cleavage of the Ge–Ge bond in Ge(GeH₃)(OH)₂-GeH₃ (Ge cluster model) by F⁻ in aqueous solution, microsolvated with 1 extra H2O, 1 mol·L⁻¹ etchant, associative (via adduct) by r2SCAN-D4/SMD//B3LYP-D4 (remark: this method missed its lab check; the change with temperature is unreliable; with so few waters the barrier may be far off; ωB97M-V's barriers for Ge and SiGe are far above those from measured etch rates) => log10 of the Eyring rate per bond in s⁻¹ (80 °C, 1 mol/L of etchant) 2.5
the aqueous cleavage of the Ta-O bond of TaO(OH)2-OTaO(OH)2 (a cluster model of Ta2O5) by H2PO4⁻, 3 further explicit waters, etchant at 1 mol/L, a path on which the metal first binds the new group by PBE0-D3(BJ)/SMD//B3LYP-D4 (remark: this method missed its lab check; the change with temperature is unreliable; the metal has fewer neighbors than in many solids, so may react far more easily than its film; the metal may hold too few waters; ωB97M-V's barriers on metals are below measured ones; forms with a further bridge, which can be much lower, were left out) => log10 of the Eyring rate per bond in s⁻¹ (80 °C, 1 mol/L of etchant) 4.7, log10 of the Eyring rate per bond in s⁻¹ (160 °C, 1 mol/L of etchant) 6.1
acidic H₃O⁺-promoted hydrolysis of GeH(OH)₂-GeH₃ in water breaking the Ge-Ge bond (cluster model of Ge), direct mechanism with no adduct intermediate, 3 additional explicit waters, etchant concentration 1 mol/L by LC-ωPBE-D3(BJ)/SMD//B3LYP-D4 (remark: this method missed its lab check; the change with temperature is unreliable; probably too high, as the hydronium must stay beside the bond; ωB97M-V's barriers for Ge and SiGe are far above those from measured etch rates) => log10 of the Eyring rate per bond in s⁻¹ (80 °C, 1 mol/L of etchant) -19.9, log10 of the Eyring rate per bond in s⁻¹ (160 °C, 1 mol/L of etchant) -16.0
Si-Ge bond breaking by OH⁻(aq) in SiGe modeled as a Si(GeH₃)(OH)₂-GeH₃ cluster, no further explicit waters, etchant at 1 mol/L, associative path by LC-ωPBE-D3(BJ)/SMD//B3LYP-D4 (remark: this method missed its lab check; the change with temperature is unreliable; with so few waters the barrier may be far off; ωB97M-V's barriers for Ge and SiGe are far above those from measured etch rates) => log10 of the Eyring rate per bond in s⁻¹ (80 °C, 1 mol/L of etchant) 4.1
Si-H bond cleavage in SiH(GeH₃)(OH)-H (SiGe cluster model) by aqueous HF, associative pathway, 3 additional explicit waters, etchant concentration 1 mol/L by r2SCAN-D4/SMD//B3LYP-D4 (remark: this method missed its lab check; the change with temperature is unreliable) => log10 of the Eyring rate per bond in s⁻¹ (80 °C, 1 mol/L of etchant) 4.1
the aqueous cleavage of the Si-Sb bond of Si(OH)3-SbH2 (a cluster model of antimony-doped silicon) by OH⁻, 3 further explicit waters, etchant at 1 mol/L, associative path by r2SCAN-D4/SMD//B3LYP-D4 (remark: this method missed its lab check; the change with temperature is unreliable) => log10 of the Eyring rate per bond in s⁻¹ (80 °C, 1 mol/L of etchant) 4.8
aqueous cleavage of the Si-C bond of Si(OH)2F-CH2SiH3 (a cluster model of SiC or SiCO) by HF with H3O⁺, 3 additional explicit water molecules, 1 M preassociated etchant, associative pathway by r2SCAN-D4/SMD//B3LYP-D4 (remark: this method missed its lab check; the change with temperature is unreliable) => log10 of the Eyring rate per bond in s⁻¹ (80 °C, 1 mol/L of preassociated etchant) -9.2
splitting of the silicon model compound SiH(SiH₃)₂-SiH₃ at the Si-Si bond by the OH⁻ anion in water, associative pathway, 2 additional explicit waters, etchant concentration 1 mol/L by DLPNO-CCSD(T)/CBS//B3LYP-D4 plus ωB97M-V/SMD solvation (remark: this method missed its lab check; the change with temperature is unreliable) => log10 of the Eyring rate per bond in s⁻¹ (80 °C, 1 mol/L of etchant) 3.6
cleavage of Si(SiH₃)₂(OH)-H at the Si-H bond by HF in the presence of H₃O⁺ in aqueous solution, as a model of silicon, 3 additional explicit water molecules, 1 M preassociated etchant, associative pathway by PBE0-D3(BJ)/SMD//B3LYP-D4 (remark: this method missed its lab check; the change with temperature is unreliable) => log10 of the Eyring rate per bond in s⁻¹ (80 °C, 1 mol/L of preassociated etchant) 2.0
aqueous-phase reaction of HF with the cyclic silicon nitride cluster Si(OH)₂NH(SiH₂NH) that breaks the Si–N bond of Si(OH)₂-NH, direct mechanism with no adduct intermediate, 3 additional explicit waters, etchant concentration 1 mol/L by DLPNO-CCSD(T)/CBS//B3LYP-D4 plus ωB97M-V/SMD solvation (remark: this method missed its lab check; the change with temperature is unreliable; ωB97M-V's Si-N barriers are far below those from measured etch rates) => log10 of the Eyring rate per bond in s⁻¹ (80 °C, 1 mol/L of etchant) 7.2
Si-N bond breaking by H₂F₃⁻(aq) in SiCN modeled as a Si(CH₃)(OH)₂-NHSiH₃ cluster, associative pathway, 3 additional explicit waters, etchant concentration 1 mol/L by PBE0-D3(BJ)/SMD//B3LYP-D4 (remark: this method missed its lab check; the change with temperature is unreliable; ωB97M-V's Si-N barriers are far below those from measured etch rates) => log10 of the Eyring rate per bond in s⁻¹ (80 °C, 1 mol/L of etchant) 2.1
Si etch reaction in which HF₂⁻(aq) accompanied by NH₄⁺(aq) cleaves the Si-Si bond of the model cluster Si(SiH₃)F₂-SiH₃, 3 additional explicit water molecules, 1 M preassociated etchant, associative pathway by PBE0-D3(BJ)/SMD//B3LYP-D4 (remark: this method missed its lab check; rough, as its top isn't a saddle; B3LYP-D4 and ωB97M-V disagree, so the saddle may be misplaced) => log10 of the Eyring rate per bond in s⁻¹ (25 °C, 1 mol/L of preassociated etchant) -0.2
Hf–O bond cleavage in the hafnium silicate cluster model Hf(OSiH₃)₂(OH)–OSiH₃ by aqueous H₂O₂ with the reagent's O–O bond left intact, microsolvated by 3 extra waters, 1 mol/L etchant, metal binds the entering ligand first by ωB97M-V/C-PCM//B3LYP-D4 (remark: this method missed its lab check; the change with temperature is unreliable; the metal has fewer neighbors than in many solids, so may react far more easily than its film; the metal may hold too few waters; ωB97M-V's barriers on metals are below measured ones; forms with a further bridge, which can be much lower, were left out) => log10 of the Eyring rate per bond in s⁻¹ (80 °C, 1 mol/L of etchant) 2.6
Hf-O bond of Hf(OH)₃-OTi(OH)₃ (model cluster of doped or mixed HfO₂) cleaved in water by H₃PO₄, microsolvated by 3 extra waters, 1 mol/L etchant, metal binds the entering ligand first by PBE0-D3(BJ)/SMD//B3LYP-D4 (remark: this method missed its lab check; the change with temperature is unreliable; the metal has fewer neighbors than in many solids, so may react far more easily than its film; the metal may hold too few waters; ωB97M-V's barriers on metals are below measured ones; forms with a further bridge, which can be much lower, were left out) => log10 of the Eyring rate per bond in s⁻¹ (80 °C, 1 mol/L of etchant) 1.4, log10 of the Eyring rate per bond in s⁻¹ (160 °C, 1 mol/L of etchant) 3.2
the aqueous cleavage of the Ti-O bond of Ti(OH)3-OTi(OH)3 (a cluster model of TiO2) by water, 3 further explicit waters, in pure water, hydrolysis by r2SCAN-D4/SMD//B3LYP-D4 (remark: this method missed its lab check; the change with temperature is unreliable; the metal has fewer neighbors than in many solids, so may react far more easily than its film; the metal may hold too few waters; ωB97M-V's barriers on metals are below measured ones; forms with a further bridge, which can be much lower, were left out) => log10 of the Eyring rate per bond in s⁻¹ (80 °C, in pure water) 5.9
aqueous cleavage of the Si-Si bond of Si(OH)₃-SiH₂CH₃ (a cluster model of carbon-doped silicon) by HF₂⁻, associative pathway, 3 additional explicit waters, etchant concentration 1 mol/L by r2SCAN-D4/SMD//B3LYP-D4 (remark: this method missed its lab check; the change with temperature is unreliable) => log10 of the Eyring rate per bond in s⁻¹ (80 °C, 1 mol/L of etchant) -0.9